First-principles data

clean Cu(111) surface, C atom (in C5H5; bonded to H and 2 C, and to Cu of the surface; one of 5 alike) of reacted LaCp3 (split into C10H10La (on Cu) and C5H5 (on Cu)), coverage 1.14 per nm² | r²SCAN ΔSCF on r²SCAN+rVV10 geometries (remark: its lab check passed, but had no case like this; other products may be lower) | C 1s core-level binding energy (CLBE, Fermi-level reference, aligned to one measured peak) 284.28 eV
Si(100)-(2×1):H,NH2 with one of each on every dimer and all NH2 along the same edge of the row, C atom (in C4F6; bonded to F and 2 C, and to Si of the surface; one of 2 alike) of reacted hexafluorobutadiene (turned into C4H4F6N2 (with H4N2 from the slab, on Si)), coverage 0.85 per nm² | HSE06 ΔSCF on r²SCAN+rVV10 geometries (remark: its lab check passed, but had no case like this; other products may be lower) | C 1s binding energy (referenced to the vacuum level of the adsorbate-free surface, calibrated to one measured line) 291.18 eV
amorphous HfO2 with a surface OH density of 6.7 nm⁻², C atom (in C9H21O3Ti; bonded to H, O and 2 C; one of 3 alike) of the adsorbed product of the step O-H* + Ti(OiPr)4 → O-Ti(OiPr)3* + iPrOH, coverage 0.84 per nm² | PBEsol ΔSCF on r²SCAN+rVV10 geometries (remark: its lab check passed, but had no case like this; one small patch, and a learned potential made the glass; the product may have lower forms) | C 1s binding energy (referenced to the vacuum level of the adsorbate-free surface, calibrated to one measured line) 290.77 eV
bare (11-20) face of 4H-SiC, C atom (in C2H6Ga; bonded to 3 H and Ga; one of 2 alike) of reacted GaMe3 (split into C2H6Ga (on C) and CH3 (on Si)), coverage 0.93 per nm² | r²SCAN ΔSCF on r²SCAN+rVV10 geometries (remark: its lab check passed, but had no case like this; other products may be lower) | C 1s binding energy (referenced to the vacuum level of the adsorbate-free surface, calibrated to one measured line) 289.00 eV | C 1s CLS relative to the substrate component 1.19 eV | C 1s BE shift from the substrate line (initial-state part only) 0.20 eV | core-hole screening contribution to the C 1s BE shift relative to the substrate signal 0.99 eV
bare W(110), C atom (bonded to O and Ru, and to 3 W of the surface) of intact adsorbed RuCpEt(CO)2, coverage 0.88 per nm² | RPBE ΔSCF on r²SCAN+rVV10 geometries (remark: its lab check passed, but had no case like this) | C 1s core-level binding energy (CLBE, Fermi-level reference, aligned to one measured peak) 284.72 eV
hydroxylated monoclinic ZrO2(-111) surface (4.5 bridging OH/nm²), C atom (in C12H10Co2O6; bonded to H, C and 2 Co) of reacted dicobalt hexacarbonyl tert-butylacetylene (rearranged), coverage 0.75 per nm² | HSE06 ΔSCF on r²SCAN+rVV10 geometries (remark: its lab check passed, but had no case like this; other products may be lower) | C 1s binding energy (referenced to the vacuum level of the adsorbate-free surface, calibrated to one measured line) 289.54 eV
bare β-Ga2O3(010), C atom (in C4H10Ga; bonded to 3 H and C; 3.0 Å above the adsorbate-free surface's top heavy atom) of reacted GaEt3 (split into C4H10Ga (on O) and C2H5 (on Ga)), coverage 0.73 per nm² | r²SCAN ΔSCF on r²SCAN+rVV10 geometries (remark: its lab check passed, but had no case like this; the surface is metastable, as it has a lower form; other products may be lower) | C 1s binding energy (referenced to the vacuum level of the adsorbate-free surface, calibrated to one measured line) 290.74 eV
clean Mo(110) surface, C atom (bonded to 3 H and C; one of 4 alike) of intact adsorbed Hf(NEtMe)4, coverage 0.65 per nm² | RPBE ΔSCF on r²SCAN+rVV10 geometries (remark: its lab check passed, but had no case like this; a charge-transfer final state, so the main line may lie higher) | C 1s core-level binding energy (CLBE, Fermi-level reference, aligned to one measured peak) 285.42 eV
bare β-Si3N4(0001), C atom (bonded to O and W, and to N of the surface; one of 3 alike) of intact adsorbed W(CO)6, coverage 0.67 per nm² | HSE06 ΔSCF on r²SCAN+rVV10 geometries (remark: its lab check passed, but had no case like this; the surface is metastable, as it has a lower form; less sure, as electrons probably drifted into a level that the hole pulls down) | C 1s binding energy (referenced to the vacuum level of the adsorbate-free surface, calibrated to one measured line) 290.98 eV
Ge(100)-(2×1):H,OH with one of each on every dimer and all OH along the same edge of the row, C atom (in C5H5Mg; bonded to H, 2 C and Mg; one of 5 alike) of the adsorbed product of the step O-H* + MgCp2 → O-Mg(C5H5)* + CpH, coverage 0.78 per nm² | PBEsol ΔSCF on r²SCAN+rVV10 geometries (remark: its lab check passed, but had no case like this; the product may have lower forms) | C 1s binding energy (referenced to the vacuum level of the adsorbate-free surface, calibrated to one measured line) 288.70 eV
Ru(0001) surface with a 1/4 ML p(2×2) oxygen adlayer in hcp hollow sites, C atom (bonded to H and 2 C; one of 5 alike) of intact adsorbed (benzene)(1,3-cyclohexadiene)ruthenium, coverage 0.99 per nm² | r²SCAN ΔSCF on r²SCAN+rVV10 geometries (remark: its lab check passed, but had no case like this; partly dissociated, with a bond stretched by over 18%; at best metastable, as a reacted form is lower) | C 1s core-level binding energy (CLBE, Fermi-level reference, aligned to one measured peak) 284.02 eV
hydroxyl-terminated alpha-Al2O3(1-102) with 4.1 terminal and 4.1 bridging OH groups per square nanometer, C atom (bonded to H and 2 C) of intact adsorbed acetylacetone (enol), coverage 0.82 per nm² | HSE06 ΔSCF on r²SCAN+rVV10 geometries (remark: at best metastable, as a reacted form is lower) | C 1s binding energy (referenced to the vacuum level of the adsorbate-free surface, calibrated to one measured line) 289.89 eV
pristine (101) facet of anatase TiO2, C atom (bonded to N and 2 C; C-N 1.35 Å, C-C 1.40 to 1.41 Å) of intact adsorbed benzotriazole, coverage 0.86 per nm² | HSE06 ΔSCF on r²SCAN+rVV10 geometries (remark: its lab check passed, but had no case like this) | C 1s binding energy (referenced to the vacuum level of the adsorbate-free surface, calibrated to one measured line) 291.63 eV
low-cristobalite SiO2 (101) facet terminated by single silanols at 4.9/nm², C atom (in C2H6GaN; bonded to 3 H and N; one of 2 alike) of the adsorbed product of the step O-Ga(NMe2)2* + H → O-Ga(NMe2)* + HNMe2 (earlier: Ga(NMe2)3 monomer binds at O-H and loses NMe2 as HNMe2), coverage 0.61 per nm² | PBEsol ΔSCF on r²SCAN+rVV10 geometries (remark: its lab check passed, but had no case like this; the product may have lower forms) | C 1s binding energy (referenced to the vacuum level of the adsorbate-free surface, calibrated to one measured line) 291.21 eV
clean Co(0001) surface, C atom (in C2H6N; bonded to 3 H and N; one of 2 alike) of the adsorbed product of the step Ti(NMe2)4 → Ti(NMe2)3* + NMe2*, coverage 1.19 per nm² | RPBE ΔSCF on r²SCAN+rVV10 geometries (remark: its lab check passed, but had no case like this; the product may have lower forms) | C 1s core-level binding energy (CLBE, Fermi-level reference, aligned to one measured peak) 285.07 eV
fluorinated wurtzite ZnO(10-10), with 11.9 F per nm², C atom (bonded to 3 H and N; one of 4 alike) of intact adsorbed SiMe2(NMe2)2, coverage 0.75 per nm² | r²SCAN ΔSCF on r²SCAN+rVV10 geometries (remark: its lab check passed, but had no case like this; the surface is metastable, as it has a lower form; a bond of the surface opens) | C 1s binding energy (referenced to the vacuum level of the adsorbate-free surface, calibrated to one measured line) 291.87 eV
bare (100) face of TiN, C atom (in C9H24N3Zr; bonded to 3 H and N; one of 3 alike) of the adsorbed product of the step Zr(NEtMe)4 → Zr(NEtMe)3* + NEtMe*, coverage 0.86 per nm² | r²SCAN ΔSCF on r²SCAN+rVV10 geometries (remark: its lab check passed, but had no case like this; the product may have lower forms; the hole is probably overscreened in this small cell) | C 1s core-level binding energy (CLBE, Fermi-level reference, aligned to one measured peak) 286.71 eV
bare Al(111), C atom (bonded to 3 F and C; one of 2 alike) of intact adsorbed hexafluoroacetylacetone (enol), coverage 0.91 per nm² | PBEsol ΔSCF on r²SCAN+rVV10 geometries (remark: its lab check passed, but had no case like this) | C 1s core-level binding energy (CLBE, Fermi-level reference, aligned to one measured peak) 291.85 eV
clean Ta(110) surface, C atom (in C2H5Zn; bonded to 3 H and C) of reacted ZnEt2 (split into C2H5Zn (on Ta) and C2H5 (on Ta)), coverage 0.81 per nm² | RPBE ΔSCF on r²SCAN+rVV10 geometries (remark: its lab check passed, but had no case like this; other products may be lower; a charge-transfer final state, so the main line may lie higher) | C 1s core-level binding energy (CLBE, Fermi-level reference, aligned to one measured peak) 284.43 eV
clean Pt(111) surface, C atom (in C5O5W; bonded to O and W; C-O 1.13 Å, C-W 2.04 Å) of the adsorbed product of the step W(CO)6 → W(CO)5* + CO*, coverage 0.94 per nm² | PBEsol ΔSCF on r²SCAN+rVV10 geometries (remark: its lab check passed, but had no case like this; the program warned about the relaxation's electronic state; the product may have lower forms; a charge-transfer final state, so the main line may lie higher) | C 1s core-level binding energy (CLBE, Fermi-level reference, aligned to one measured peak) 285.98 eV
structurally distorted (100)-oriented cubic TaN with a bare surface, C atom (bonded to 2 H, C and Ga; one of 2 alike) of intact adsorbed GaEt3, coverage 0.65 per nm² | PBEsol ΔSCF on r²SCAN+rVV10 geometries (remark: its lab check passed, but had no case like this; the thin slab distorts; the surface is metastable, as it has a lower form; the slab is probably too thin, so it may be 0.4 eV off; the hole is probably overscreened in this small cell) | C 1s core-level binding energy (CLBE, Fermi-level reference, aligned to one measured peak) 284.71 eV
Ir(111) with one fcc-bound O atom per four top-layer Ir atoms (2×2 periodicity), C atom (bonded to 3 H and C; C-C 1.53 Å) of intact adsorbed tBuNH2, coverage 0.98 per nm² | RPBE ΔSCF on r²SCAN+rVV10 geometries (remark: its lab check passed, but had no case like this; the hole is probably overscreened in this small cell) | C 1s core-level binding energy (CLBE, Fermi-level reference, aligned to one measured peak) 285.19 eV
bare (10-10) face of GaN, C atom (in CH3AlCl; bonded to 3 H and Al) of reacted AlMe2Cl (split into CH3AlCl (on Ga and N) and CH3 (on Ga)), coverage 1.01 per nm² | HSE06 ΔSCF on r²SCAN+rVV10 geometries (remark: its lab check passed, but had no case like this; other products may be lower) | C 1s binding energy (referenced to the vacuum level of the adsorbate-free surface, calibrated to one measured line) 288.40 eV
bare NiSi (010) substrate (Pnma axes, b < a, c), C atom (bonded to 2 H, N and C; one of 6 alike) of intact adsorbed Ta(NtBu)(NEt2)3, coverage 0.44 per nm² | RPBE ΔSCF on r²SCAN+rVV10 geometries (remark: its lab check passed, but had no case like this; the thin slab distorts; the surface is metastable, as it has a lower form) | C 1s core-level binding energy (CLBE, Fermi-level reference, aligned to one measured peak) 286.29 eV